First-principles data

## InAuNiSn (P3m1, #156), neutral $\mathrm{V_{Ni}}$ defect (next to 2 Au and 6 Sn), 36-atom cell
DFT (PBEsol) results
mean density of states in a window of roughly ±0.4 eV centred on E$_{F}$: 0.481 states/eV per atom

## Hf$_{2}$MoPtSi$_{2}$ (Pmc2$_{1}$, #26)
rev-vdW-DF2 results
remark: doubtful: it includes the strain energy of another functional's geometry
heat of formation: -0.80 eV atom⁻¹

## Nb5Ga3, (101) film, about 11 Å thick, with Hf for the outermost Nb
HISS results
electron work function: 3.83 eV

## Cd$_{7}$HgSe$_{7}$Te (P3m1, #156), $\mathrm{Li_{Cd}}$ defect (site 1 of 7), 1 in 21
r2SCAN meta-GGA results
lattice parameter a: 4.359 Å
c lattice constant: 28.61 Å
mean dopant–neighbour distance over the 4 closest atoms: 2.566 Å
per-atom volume change ΔV/V$_{0}$: -0.998 %

## Ga2AlP2Sb (Cm)
HSE06 hybrid DFT results
min. internuclear distance: 2.369 Å

## CoAgCu2 (R3m), (11-20) surface, 3.9 Å film
HSE06 hybrid DFT results
computed VBM–CBM gap: 0.00 eV

## Na$_{2}$In$_{2}$GeSe$_{6}$ (Cc, #9), neutral $\mathrm{V_{Se}}$ defect (site 2 of 6), 44-atom cell
HSE06 hybrid DFT results
computed maximum bandgap in the neighbourhood of the Fermi energy: 2.612 eV
computed E$_{gap}$ (HOMO-LUMO): 2.612 eV
lab value: undoped Na2In2GeSe6 (monoclinic, Cc): band gap 2.47 eV

## Ag4Cu (C2/c), (001) surface, 9.2 Å film
PET-MAD-S 1.6 (machine-learned potential) results
E$_{surf}$: 0.97 J/m2

## TiAlTa$_{2}$C$_{4}$ (P2/m, #10), neutral $\mathrm{Ta_{Ti}}$ defect, 32-atom cell
rev-vdW-DF2 results
mean density of states in a window of roughly ±0.4 eV centred on E$_{F}$: 0.248 states/eV per atom

## Pb2SeTe (Pm), As substituting for Te (site 3 of 3), 1 in 6
SOGGA results
remark: doubtful
ΔE$_{sub}$: 0.88 eV

## Ag2B2MnO6 (R-3)
mBJ results
computed maximum bandgap in the neighbourhood of the Fermi energy: 1.771 eV
computed E$_{gap}$ (HOMO-LUMO): 1.771 eV

## ZrRuGe (Pnma)
PET-OMat-S (machine-learned potential) results
heat of formation: -0.73 eV atom⁻¹

## BaSr2Ga2Al3 (P63/mmc), Tl substituting for Ga, 1 in 8
BEEF-vdW results
remark: doubtful: it includes the strain energy of another functional's geometry
ΔE$_{sub}$: 0.54 eV

## keatite (SiO$_{2}$) (P4$_{3}$2$_{1}$2, #96), $\mathrm{Zn_{Si}}$ defect (site 1 of 2), 1 in 12
SevenNet-l3i5+D3(BJ) (machine-learned potential) results
ΔE$_{sub}$: 8.81 eV

## NbW6Mo5 (Immm), neutral W vacancy (next to 6 Mo and 2 Nb), 24-atom cell, from the pure elements
r2SCAN+SOC results
remark: doubtful: it includes the strain energy of another functional's geometry
energy of formation: 3.35 eV

## Ti (P6/mmm), La substituting for Ti (14-fold site), 2.78% La
HSE03 results
mean density of states in a window of roughly ±0.4 eV centred on E$_{F}$: 0.816 states/eV per atom

## WRuGe2 (Fm-3m), (110) surface, 6.5 Å film
DFT (PBEsol) results
mean density of states in a window of roughly ±0.2 eV centred on E$_{F}$: 0.936 states/eV per atom

## ordered Sn$_{0.6}$Si$_{0.3}$Ge$_{0.1}$ (Imm2, #44)
r2SCAN meta-GGA results
heat of formation: 0.14 eV atom⁻¹

## CaPd$_{4}$P$_{2}$ (P4$_{2}$/mnm, #136), $\mathrm{La_{Ca}}$ defect, 12.5% La
r2SCAN meta-GGA results
lattice parameter a: 7.831 Å
c lattice constant: 3.687 Å
mean dopant–neighbour distance over the 20 closest atoms: 3.312 Å
per-atom volume change ΔV/V$_{0}$: 0.586 %

## ordered GaP$_{0.8}$Sb$_{0.2}$ (I-4, #82)
r2SCAN meta-GGA results
volume: 21.7 A^3/atom

## Ti$_{2}$Mn$_{2}$IrCoGe$_{2}$ (P-4m2, #115)
r2SCAN+rVV10 results
mean density of states in a window of roughly ±0.4 eV centred on E$_{F}$: 0.213 states/eV per atom

## SmTlSe$_{2}$(11-20) (R-3m, #166), 4.2 Å film
CHGNet 0.3.0 (machine-learned potential) results
E$_{surf}$: 0.34 J/m2

## HfTa$_{4}$C$_{2}$N$_{2}$ (C2/m, #12)
r2SCAN meta-GGA results
D$_{calc}$: 14.54 g/cm³
average nearest-neighbor distance: 2.175 Å
lattice parameter a: 9.863 Å
lattice constant b: 4.446 Å
c lattice constant: 6.976 Å
conventional unit-cell parameter β: 134.6 deg

## Ca$_{5}$GaGe$_{2}$ (I4/mcm, #140), $\mathrm{Si_{Ge}}$ defect, 1 in 8
DFT (PBEsol) results
ΔE$_{sub}$: 0.35 eV